Calculated properties

- OH/Si(111) at full coverage, one OH per surface Si atom, one impact of a neutral 25 eV Ar atom, θ = 0°, aim point 0.1 Å from the topmost Si atom, impact parameters 0.70 Å to H at 2.1 Å above the top and 0.18 Å to O at 1.7 Å above the top, T = 0 K: PBEsol on r2SCAN geometries (remark: not checked against measurements; a longer run might end differently; one trajectory, not a mean) net energy change of the relaxed slab plus any departed species at rest, relative to the pristine slab and the free projectile 4.35 eV
- SiO2(101) (α-cristobalite) with OCH3 at 4.9 per nm², one impact of a neutral 25 eV Ar atom, incident along the normal, on a line that passes 2.00 Å from H 1.9 Å above the top and 1.51 Å from H 0.6 Å above the top, slab at 0 K: PBEsol on r2SCAN geometries (remark: not checked against measurements; one trajectory, not a mean) post-impact energy change, relaxed slab holding the Ar plus departed species at rest, referenced to the pristine slab plus free projectile 2.08 eV